Simulation summary

Crystal	Case	Functional	Remark	Result
otherwise clean Si(001) 2×1 surface with one Ge atom in the nearest equivalent outermost-layer site not bonded to the site	reaction Cl* + H* → HCl(g) (recombinative desorption) at the two atoms of one dimer (Si-Cl and Si-H), 2.36 nm² surface cell	HSE06-D3(BJ)//r2SCAN+rVV10	r2SCAN+rVV10 missed its lab check on barriers; a lower path may exist; no saddle was found	E_a 2.83 eV
2×1-reconstructed Si(001), otherwise H-terminated	reaction AsCl3(g) → AsCl2* + Cl* (dissociative adsorption) at the two atoms of one dimer (bare Si and bare Si), 2.36 nm² surface cell	r2SCAN+rVV10	this method missed its lab check on barriers; no saddle was found	reaction barrier referenced to the starting point of the path 0.00 eV
methylated amorphous SiO2 with 2.8 Si-CH3/nm² and 1.4 OH/nm² (model of SiOCH)	reaction O-H* + Ru(EtCp)(dmpd) → O-Ru(dmpd)* + EtCpH (Ru(EtCp)(dmpd) = (2,4-dimethylpentadienyl)(ethylcyclopentadienyl)ruthenium), 1.45 nm² supercell	HSE06-D3(BJ)//r2SCAN+rVV10	r2SCAN+rVV10 missed its lab check on barriers; one patch of a glass that a learned potential made; the slab may have a lower form	E_a from the adsorbed state 2.02 eV; transition-state energy referenced to the reactants at infinite separation 0.98 eV
β-Si3N4(0001) with 6.0 Si-H/nm² and 6.0 NH/nm²	reaction aniline → NHPh* + H* (by N-H scission, opening one of the surface's Si-N bonds), 1.50 nm² supercell	rev-vdW-DF2//r2SCAN+rVV10	r2SCAN+rVV10 missed its lab check on barriers	E_a from the adsorbed state 1.90 eV; transition-state energy referenced to the reactants at infinite separation 1.30 eV
amorphous HfO2 with 6.7 OH per nm²	reaction Hf(OtBu)4 → Hf(OtBu)3* + OtBu* (Hf(OtBu)4 = tetrakis(tert-butoxo)hafnium), 2.39 nm² cell	ωB97M-V//r2SCAN+rVV10	r2SCAN+rVV10 missed its lab check on barriers; a higher saddle may lie on the way; an approximate top, which may be no true saddle; one patch of a glass that a learned potential made	E_a from the adsorbed state 0.92 eV; transition-state energy referenced to the reactants at infinite separation -1.79 eV
clean (111) surface of copper	reaction Ru(EtCp)(dmpd) → C14H19Ru* + H* (by C-H scission; Ru(EtCp)(dmpd) = (2,4-dimethylpentadienyl)(ethylcyclopentadienyl)ruthenium), 0.88 nm² supercell	r2SCAN+rVV10	this method missed its lab check on barriers; crowded by its periodic images	E_a from the adsorbed state 1.08 eV; transition-state energy referenced to the reactants at infinite separation -0.08 eV
hydroxylated α-Al2O3(0001) surface (15.3 bridging OH nm⁻²)	reaction O-H* + O-Hf(OH)3* → (O)2Hf(OH)2* + H2O (condensation; following O-H* + HfCl4 → O-HfCl3* + HCl and then O-HfCl3* + H2O → O-HfCl2(OH)* + HCl and then O-HfCl2(OH)* + H2O → O-HfCl(OH)2* + HCl and then O-HfCl(OH)2* + H2O → O-Hf(OH)3* + HCl; the grafted Hf is bonded to one O and two OH of the surface), 1.37 nm² surface cell	rev-vdW-DF2//r2SCAN+rVV10	not checked against measurements	E_a 0.56 eV; E_b,rev referenced to the adsorbed products 0.30 eV; effective energy barrier including the desorption step (largest climb from any state to any later state) 1.56 eV
otherwise H-covered Si(001)-2×1, with one C atom in the nearest like top site that isn't bonded to the site	reaction Cl* + H* → HCl(g) (recombinative desorption) at the two atoms of one dimer (Si-Cl and Si-H), 2.36 nm² cell	RPBE//r2SCAN+rVV10	r2SCAN+rVV10 missed its lab check on barriers; the saddle may be that of another motion	E_a 2.46 eV; E_b,rev referenced to the adsorbed products 0.00 eV; effective energy barrier including the desorption step (largest climb from any state to any later state) 2.50 eV
AlN(0001), with NH2 on three in four of the top Al atoms and NH3 on the rest, carrying the product of Ru(tmm)(CO)3 → Ru(tmm)(CO)2* + CO	reaction Ru(tmm)(CO)2* + H2 → Ru(tmm)(CO)2(H2) (which leaves the surface), 1.00 nm² supercell	ωB97M-V//r2SCAN+rVV10	not checked against measurements; the polar slab has an unscreened field; the precursor's own reaction is doubtful	E_a from the adsorbed state 0.86 eV; transition-state energy referenced to the reactants at infinite separation 0.77 eV; reaction energy to the adsorbed products, relative to the separated reactants -0.08 eV; reaction energy including product desorption, relative to the separated reactants 0.46 eV; ΔE_des (gaseous product) 0.54 eV